DFT results

crystal & system & theory & remark & result \\
\hline
N$_2$H$_4$* dissociation to 2 NH$_2$* on Rh(111) pre-covered with 11.9 F atoms/nm² & surface cell area 1.01 nm² & rev-vdW-DF2 & this method missed its lab check on clean surfaces' barriers & activation barrier from the adsorbed reactant 2.16 eV; energy of the transition state less that on the clean surface, both relative to the gas 0.07 eV \\
dissociation of adsorbed MoO$_2$Cl$_2$ into adsorbed MoO$_2$Cl and Cl on CO-precovered Mo(110) (7.1 CO per nm²) & surface cell area 1.12 nm² & RPBE//rev-vdW-DF2 & it may split as it lands & activation barrier from the adsorbed reactant 0.03 eV \\